Computed values

Calculations on FeCo2Ni (space group P4/mmm) (on the lattice of FePt2Ni) with GGA-PBE yield a mean distance to the nearest neighbour of 2.669 Å and a mean distance from the Co site to its 12 nearest neighbours of 2.690 Å.